Compound, Case, Theory, Remark, Result
a-SiO2 (4.1 OH/nm²), "reaction [C2H2N3]* + Ru(EtCp)2 → EtCp* + [C2H2N3]Ru(EtCp) (Ru(EtCp)2 = bis(ethylcyclopentadienyl)ruthenium) at a full inhibitor layer of 1,2,4-triazole (bound by triazole + OH* → C2H2N3* + H2O; 3.4 per nm²), less one molecule per cell,, 1.45 nm² cell, gas at 10 Pa", transition-state theory on ωB97M-V//r2SCAN+rVV10, "not checked against measurements; a higher saddle may lie on the way; from a constrained structure, not a true saddle; one patch of a glass that a learned potential made; the by-product is still bonded; the slab has a lower form; with estimated vibrations", "log10 of net reaction events per site per second at 150 °C, disregarding competing reactions -37.6; log10 of net reaction events per site per second at 250 °C, disregarding competing reactions -31.0; log10 of net reaction events per site per second at 350 °C, disregarding competing reactions -26.6"
Cl-terminated Si(001)-(2×1) under −1.5% in-plane strain, "reaction C (second layer) + Si (top layer) → C (top layer) + Si (second layer) (direct exchange between the top two layers; the two bonded atoms swap places directly, with no adatom or vacancy to help), 2.29 nm² cell", rev-vdW-DF2//r2SCAN+rVV10, not checked against measurements, "net energy change on reaction, ΔE 1.33 eV"